Task: estimate the r²SCAN+rVV10 result for periclase (MgO).
Answer: ΔEf -3.03 eV per atom
Experiment gives it a formation enthalpy of -601 kJ/mol, or -3.11 eV/atom (cubic).